DFT results

Calculations on an inhibitor layer of ethanethiol (bound by EtSH + OH* → C2H5S* + H2O) on amorphous Al2O3 with 7.2 OH per nm² (1.11 nm² cell, 0.9 molecules per nm²) with r2SCAN+rVV10 (remark: one patch of a glass that a learned potential made; the slab has a lower form) yield a van der Waals surface coverage of 0.22, a maximum pinhole diameter of 8.1 Å and a mean height of the topmost atoms of the molecules above the surface of 2.2 Å.
With rev-vdW-DF2, we obtain for RuF3 on CH3-covered, Al-terminated RuAl(100) (CH3 coverage 5.6 nm⁻²) (lateral cell area: 1.07 nm²) (remark: the layer rearranges into a higher form than its reference, and a lower one may exist) a Bader net charge Q_ads of -2.29 e, an adsorption-induced work function change of 0.13 eV and a highest harmonic vibrational frequency of the adsorbate of 480 cm^-1.
Calculations on a Ge atom (in Cl3Ge; bonded to 3 Cl, and to Co of the surface) of reacted GeCl4 (split into Cl3Ge (on Co and Si) and Cl (on Co and Si)) on bare CoSi2(111), ending in a Si-Co-Si trilayer (coverage 0.91 per nm²) with PBEsol ΔSCF on r2SCAN+rVV10 geometries (remark: not checked against measurements; a 3p hole stands in for the 3d one; other products may be lower) yield a work-function-corrected Ge 3d5/2 binding energy shift vs. Ge with 4 bonded Cl neighbours in GeCl4 vapour (Φ of the adsorbate-free surface added) of -3.53 eV.
Calculations on the reaction Si-C + HF → Si-F + H-C of one molecule with one Si-C bond in non-crystalline silicon oxycarbide containing 9 atom % C but no H (simulation cell Si42C10O64) (at one 1.89 Å bond picked as typical, with the attacked Si bonded to 2 O and 2 C, and the leaving C to 4 Si at angles of 82°, 112° and 120° to the bond, at the transition state) with r2SCAN+rVV10 (remark: the glass is a bond-switching model) yield a Bader charge on the attacked Si atom of 3.07 e, a Bader effective charge of the departing C atom of -2.55 e, a net atomic charge of the molecule's F from Bader analysis of -0.77 e and a q_Bader(transferred H) of 0.48 e.
Calculations on an O atom (bonded to 3 In and 1 Ga; 2.89 Å from the defect) at interstitial H (charge +1; as a hydroxyl; nearest metals In at 2.6 Å, In at 2.7 Å, In at 2.8 Å, Ga at 2.8 Å and Zn at 2.9 Å) in amorphous phase of InGaZnO4 (270 K/ps quench) with DFT (r2SCAN) (remark: not checked against measurements; a learned potential made the glass; includes a lasting rearrangement of the glass; without the cell's charged background, about 0.2 eV higher per unit of positive charge; with the core hole its sign may differ) yield an O 1s binding energy shift in the initial-state approximation, relative to the O mean in the pristine film of 0.31 eV and an initial-state contribution to the O 1s binding energy shift, referenced to the same atom with no defect present of 0.10 eV.
Calculations on the gas-phase reaction SnEtCl3 → SnHCl3 + C2H4 with transition-state theory on CCSD(T)//PBE0-D3(BJ) (remark: not checked against measurements) yield a log10 k∞ (s⁻¹) at 200 °C of -22.9, a log10 k∞ (s⁻¹) at 300 °C of -16.6 and a log10 k∞ (s⁻¹) at 400 °C of -12.2.
Calculations on TiO2 (rutile phase, 8-f.u. supercell, 1 Ti replaced with Si) ((110) film clamped to the lattice of SnO2, space group P1, the ideal rutile cell's axes a ≤ b, single domain at 0 K and fixed strain) with DFT-PBEsol (remark: the same calculation in r2SCAN+rVV10 missed its lab check; for one orientation of the dopants; the cell is polar, so this may be a frozen ferroelectric's response; undoped rutile TiO2 comes out much too soft) yield a ⟨εs⟩ of 41.8, a static dielectric constant εs normal to the film plane of 35.7, a total (electronic + ionic) dielectric constant along a of 41.8, a b-axis static dielectric constant of 39.3 and a zero-frequency relative permittivity for E ∥ c of 44.3.
Calculations on WSi2 (space group I4/mmm) (C11b structure, under a constant hydrostatic tension of 2 GPa, in tension along [001], other stresses relaxed, stress and strain counted from the hydrostatic state) with DFT (r2SCAN) yield a lateral strain normal to both the tensile axis and [100] at 1% elongation of -0.2 %, a lateral strain normal to both the tensile axis and [100] at 2.5% elongation of -0.4 %, a lateral strain normal to both the tensile axis and [100] at 5% elongation of -0.8 % and a lateral strain normal to both the tensile axis and [100] at 7.5% elongation of -1.2 %.